DFT results

r2SCAN+rVV10 predicts that one Pd adatom at the triangular-microfaceted B step of the Hf(0001) surface (remark: this method missed its lab check on metal adatoms; the slab's magnetism may be an artefact) has an adsorption energy at the step foot, relative to the free atom (negative = bound) of -5.872 eV.
PBE0-D3(BJ)/SMD//B3LYP-D4 predicts that the aqueous cleavage of the Si-O bond of Si(OH)F2-OSiH3 (a cluster model of SiO2) by OH⁻ (no further explicit waters, etchant at 1 mol/L, associative path) (remark: this method missed its lab check; with so few waters the barrier may be far off) has a Gibbs free energy barrier at 25 °C (largest rise from the reactants or any preceding minimum) of 74.5 kJ/mol and a base-10 logarithm of the per-bond Eyring rate in s⁻¹ at 25 °C and an etchant concentration of 1 mol L⁻¹ of -0.3.
transition-state theory on rev-vdW-DF2//r2SCAN+rVV10 gives the etch step (*O)2SiF2 + H2O(g) → (*O)SiF2(OH) + *OH (H2O breaking the Si-O back bond; once the site has reacted with 2 HF) on bare α-quartz SiO2(0001), closed by siloxane bridges (1.44 nm² surface cell) (remark: r2SCAN+rVV10 missed its lab check on barriers) a base-10 logarithm of the forward rate per unoccupied site in s⁻¹, from the gas at 1 Torr, 25 °C of -9.9, a base-10 logarithm of the forward rate per unoccupied site in s⁻¹, from the gas at 1 Torr, 250 °C of -5.1, a base-10 logarithm of the forward rate per unoccupied site in s⁻¹, from the gas at 1 Torr, 600 °C of -2.5, a log10 of the unimolecular rate constant in s⁻¹ at 25 °C, adsorbed state to transition state of -4.2 and a log10 of the unimolecular rate constant in s⁻¹ at 250 °C, adsorbed state to transition state of 2.0.
PBEsol on HSE06 geometries predicts that substitutional Ga on the P site in ZB InP (charge 0, spin 1, about C3v symmetry, nucleus: P with 4 In at 2.53 to 2.56 Å, 4.34 Å from the atom with the most spin, mean of 3 alike) (remark: the ground state is unsure; the isotropic part lacks core polarization; in a test radical the isotropic part was over 25% off the all-electron value) has an A_iso(³¹P) of 8.22 MHz and a dipolar ³¹P hyperfine coupling T (A∥ = A_iso + 2T) of 5.21 MHz.